PBE predicts that Ca2AgSn (Amm2) (-0.8% uniaxial strain along [001]) has a density of electronic states g(E) within roughly 0.2 eV on either side of the Fermi level of 0.497 states/eV per atom. r²SCAN predicts that MoW₃Ge₂Si₆ (No. 12) (remark: doubtful: it includes the strain energy of another functional's geometry) has a heat of formation of -0.2 eV per atom. PBEsol predicts that CoNiAl2 (P4/mmm) (at 6 GPa) has a relative volume variation of -3.037 %. r²SCAN predicts that TiHfMg₂O₆ (No. 225) has a cell volume per atom of 12 Å³ per atom. PET-OMat-S (machine-learned potential) predicts that AlCuAgCo (No. 119) (+2% (001) biaxial strain) has a total energy per atom referenced to zero strain of 4.419 meV per atom and a direction-averaged in-plane stress σip (positive for tension) of 2.019 GPa. LDA predicts that a sheet of ordered Cd₀.₅Hg₀.₅I₂ has an ionization energy of 6.2 eV. Stillinger-Weber (force field) predicts that ZnCd₂S₃ (No. 5) (-1% (001) biaxial strain) has a cell volume per atom of 23 Å³ per atom. LDA predicts that FeNiB (Ima2) has a net spin moment of 0.6 μB/atom. PBEsol predicts that Sb₂WO₆ (No. 41) has a unit-cell parameter a of 5.314 Å, a lattice parameter b of 16.88 Å, a cell length c of 5.420 Å, a D_calc of 7.149 g/cm^3, an average nearest-neighbour interatomic distance of 1.938 Å and a smallest first-neighbour distance of antimony of 2.045 Å. Measurements on Sb2WO6 (tungstibite, P21212) find a density of 6.9 g/cm³ (single crystal). SevenNet-l3i5 (machine-learned potential) gives NiFeV₆ (No. 200) a heat of formation of -0.2 eV per atom. PET-OMAD-S (machine-learned potential) gives ordered ZnS₀.₇₅Se₀.₂₅ (No. 156) (sheared by +2.4% between the [0001] and [1-100] axes) a total energy per atom referenced to zero strain of 0.961 meV per atom and a shear stress component of 0.646 GPa. PBE+D3 predicts that indium(II) sulfide (No. 194) has a calculated energy band gap of 0.8 eV. When InS (orthorhombic, Pnnm) is measured, the band gap is 1.9 eV.